amorphous InGaZnO4 of low density (5.53 g/cm³), O atom (neighbours Zn at 1.83 Å (which has 3 O), Ga at 1.84 Å (4 O), In at 2.15 Å (6 O); 3.07 Å from the defect) at an O vacancy (charge +2; the missing O was bonded to 1 Ga and 3 Zn; nearest metals Ga at 2.3 Å, Zn at 2.6 Å, Zn at 3.1 Å, Zn at 3.5 Å and Ga at 3.6 Å), 1 eV broadening, energy scale calibrated to ZnO's measured peak by r2SCAN with a full core hole (remark: such values missed their lab check; a learned potential made the glass) => onset of the O K-edge absorption (where the cross-section reaches 0.25 Mb) 531.60 eV, centroid of the O K-edge absorption (over 528 to 548 eV) 538.51 eV, peak energy of the O K-edge absorption (1st of 2 peaks) 534.1 eV, peak energy of the O K-edge absorption (2nd of 2 peaks) 537.7 eV